{"formula": "RbAuSe", "sg": "Cmcm", "case": "Pb substituting for Au, 1 in 8", "xc": "HSEsol", "computed widest band gap in the vicinity of the Fermi level [eV]": 1.109, "computed energy of the lowest unoccupied state relative to the highest occupied state [eV]": 0.744, "total spin magnetic moment of the cell [Bohr magnetons]": 1, "largest atomic spin magnetic moment [Bohr magnetons]": 0.220}
{"formula": "orthorhombic Al4B3As7", "sg": "Imm2", "case": "silicon on the boron site (site 2 of 2), 1 out of 6", "xc": "DFT (PBEsol)", "computed widest band gap in the vicinity of the Fermi level [eV]": 0.406, "computed energy of the lowest unoccupied state relative to the highest occupied state [eV]": 0.000}
{"formula": "cubic RhSrKH6", "sg": "F-43m", "case": "neutral rhodium vacancy, 36 atoms/cell", "xc": "hybrid DFT (HSE06)", "computed widest band gap in the vicinity of the Fermi level [eV]": 2.766, "computed energy of the lowest unoccupied state relative to the highest occupied state [eV]": 0.000}
{"formula": "B3 magnesium selenide", "case": "rhodium on the magnesium site, with 12.5% rhodium", "xc": "DD-RSH-CAM", "computed widest band gap in the vicinity of the Fermi level [eV]": 3.140, "computed energy of the lowest unoccupied state relative to the highest occupied state [eV]": 3.140, "total spin magnetic moment of the cell [Bohr magnetons]": 3, "largest atomic spin magnetic moment [Bohr magnetons]": 2.186, "expt.": "undoped MgSe (zinc blende, F-43m): band gap = 4.05 eV (300 K)"}
{"formula": "pyrite-type palladium pernitride", "sg": "Pa-3", "case": "neutral palladium vacancy, 48 atoms/cell", "xc": "HISS", "remark": "doubtful: the k-points may have missed a band edge, or a crossing of bands", "computed widest band gap in the vicinity of the Fermi level [eV]": 0.516, "computed energy of the lowest unoccupied state relative to the highest occupied state [eV]": 0.516}
{"formula": "orthorhombic BeMg15C32", "sg": "Immm", "xc": "hybrid DFT (HSE06)", "computed widest band gap in the vicinity of the Fermi level [eV]": 3.733, "computed energy of the lowest unoccupied state relative to the highest occupied state [eV]": 3.733}
{"formula": "CsCOF3", "sg": "P21/c", "case": "neutral F vacancy (2-fold site), 24-atom cell", "xc": "DFT (r2SCAN)", "remark": "doubtful", "computed widest band gap in the vicinity of the Fermi level [eV]": 2.785}
{"formula": "tetragonal manganese sulfide", "sg": "I-4m2", "case": "iron on the manganese site, 1 out of 16", "xc": "hybrid DFT (HSE06)", "remark": "doubtful", "computed widest band gap in the vicinity of the Fermi level [eV]": 3.212}